We ran r2SCAN+rVV10 on KCsB2Br8 in No. 147 and found that its ab-plane hole mass is 6.1 mₑ and its hole mass parallel to the c-axis is 14 mₑ.
When ReTl2O2F4 in No. 12 is calculated with r2SCAN+rVV10, the hole mass 7° off the a-axis is 20 mₑ, the hole mass along the b-axis is 39 mₑ and the m* of holes at 7° from the normal to (001) is 44 mₑ.
We ran r²SCAN on TmErLi2S4 in No. 10 and found that its effective mass of holes normal to the (100) plane is 0.45 mₑ, its hole mass along the b-axis is 2.1 mₑ and its hole mass parallel to the c-axis is 2.1 mₑ.
When Zn2Cu3Ca4P5 in No. 194 is calculated with r²SCAN, the ab-plane hole mass is 0.18 mₑ and the hole mass parallel to the c-axis is 8.7 mₑ.
We ran r2SCAN+U on ScCoCa3O6 in No. 167 and found that its ab-plane hole mass is 3.1 mₑ and its hole mass parallel to the c-axis is 2.8 mₑ.
We ran r²SCAN on MoLaO4F in No. 12 and found that its hole effective mass at 2° from [101] is 12 mₑ and its hole effective mass at 17° from [10−1] is 24 mₑ.
We ran r2SCAN+rVV10 on CuTl2Cl2F2 in No. 64 and found that its hole mass parallel to the c-axis is 0.65 mₑ, its hole mass along the b-axis is 0.65 mₑ and its a-axis hole effective mass is 2.6 mₑ.
When MnTl2K2O6 in No. 12 is calculated with r²SCAN, the hole mass along the b-axis is 2.5 mₑ, the hole mass 2° off the bc-plane normal is 7.0 mₑ and the effective mass of holes at 2° to the c-axis is 16 mₑ.
We ran r²SCAN on Sc2(SeO3)3·3H2O in R3c and found that its ab-plane hole mass is 15 mₑ and its hole mass parallel to the c-axis is 10 mₑ.
We ran r²SCAN on AmScO3 in No. 62 and found that its hole mass along the b-axis is 3.2 mₑ, its a-axis hole effective mass is 3.6 mₑ and its hole mass parallel to the c-axis is 4.9 mₑ.
When C20H13NO2 in P21 is calculated with r2SCAN+rVV10, the hole mass 15° off the a-axis is 3.6 mₑ, the hole mass along the b-axis is 6.5 mₑ and the m* of holes at 15° from the normal to (001) is 19 mₑ.
We ran r²SCAN on PuEr2Ca3N6 in No. 12 and found that its hole mass 4° off the a-axis is 0.88 mₑ, its hole mass along the b-axis is 1.0 mₑ and its m* of holes at 4° from the normal to (001) is 3.7 mₑ.